PBEsol run on cubic FeCo₂Zn in Fm-3m, no. 225 (remark: without LO-TO splitting) finished: highest optical phonon frequency at Γ = 275 1/cm